Calculated properties

According to PBE, CdTiPAs (space group R3m) has a GH of 11.38 GPa, an isotropic Young's modulus in the Voigt–Reuss–Hill (VRH) scheme of 31.97 GPa, a C11 of 81.72 GPa and a C12 of 56.51 GPa.